compound, case, method, thermopower at 300 K for electron doping of 10¹⁸ cm⁻³ (scattering rate ∝ DOS) [μV/K], "S (p = 10¹⁸ cm⁻³, T = 300 K, τ⁻¹ ∝ DOS) [μV/K]"
cubic antiperovskite Ca3GeO, "temperature: 300, doping: 18", scattering in proportion to the density of states in r2SCAN, -254, 283